Computed values

Sr4Ta3O10 (strontium tantalum oxide) (space group I4/mmm)
functional: r²SCAN+rVV10
heat of formation: -3.16 eV/atom

V3W2O12 (space group Pbcn)
functional: DFT-r2SCAN
calculated band gap Eg: 0.00 eV

NdRhBr (neodymium rhodium bromide) (space group R-3m)
functional: rev-vdW-DF2
elongation of the Wulff shape: 1
flatness of the minimum-surface-energy crystal shape: 9.12
percentage of total facet area from the dominant form in the equilibrium morphology: 82 %
area-weighted mean surface energy from the Wulff construction: 0.26 J m-2
ECS sphericity: 0.47

ordered Cd0.5Zn0.5S (space group I-42d), (1 0 0)-oriented surface
functional: DFT-r2SCAN
specific surface energy: 0.69 J m-2

Ag3(NO3)Se (space group P213)
functional: DFT-HSE06
calculated band gap Eg: 2.26 eV

La2Ni intermetallic (space group Pnma), (2 1 0)-oriented surface, non-spin-polarized
functional: DFT-r2SCAN
specific surface energy: 0.83 J m-2

Y3Mg2Pd3 intermetallic (space group Cmcm), (0 4 1)-oriented surface
functional: DFT-r2SCAN
electron work function: 3.47 eV

beta-bismuth(III) arsenate
functional: r²SCAN+rVV10
bulk modulus: 149 GPa

HfZr4N6 (hafnium zirconium nitride) (space group C2/m)
functional: DFT-PBEsol
magnetic moment per atom: 0.00 μB per atom

Ca2Pd2Ge (calcium palladium germanide) (space group Fdd2), neutral vacancy on the Ca sublattice (V_Ca), Ca-rich limit
functional: DFT-r2SCAN
E_form: 2.04 eV

LiSrAlF6 (space group P-31c), (10-10) surface
functional: HSE06, as a correction to r²SCAN+rVV10
IP (HSE06): 10.51 eV
electron affinity χ of the lowest-energy surface calculated with HSE06: 0.68 eV

Li2Ti4O9 (lithium titanium oxide) (space group P-3c1)
functional: DFT-HSE06
magnetic moment per atom: 0.00 μB per atom

ZrMnAs (zirconium manganese arsenide) (space group Pnma)
functional: r²SCAN+rVV10
heat of formation: -0.90 eV/atom

CaPd2Zn9 intermetallic (space group I41/amd)
functional: DFT-r2SCAN
cell volume per atom: 15.8 Å³/atom

Pb2Pa2O7 (lead protactinium oxide) (space group P1)
functional: DFT-r2SCAN
magnetic moment per atom: 0.00 μB per atom

CoAuTe4 (space group P2/m)
functional: DFT-r2SCAN
shear elastic modulus: 28 GPa
elastic modulus: 66 GPa